{"formula": "Pb3ZrO5", "sg": "I4/mcm", "xc": "WC", "hole conductivity effective mass (directional harmonic mean) [m₀]": 0.499}
{"formula": "Pb2TiNbO6", "sg": "P4/mmm", "xc": "r2SCAN meta-GGA", "remark": "doubtful: it includes the strain energy of another functional's geometry", "formation energy per atom [eV per atom]": -2.37}
{"formula": "MgIn3", "sg": "I4/mmm", "xc": "DFT (PBE)", "B0 [GPa]": 37}
{"formula": "half-Heusler titanium nickel tin", "sg": "F-43m", "case": "+2.25% (001) biaxial strain", "xc": "GW (G₀W₀@PBE)", "calculated band gap [eV]": 0.55}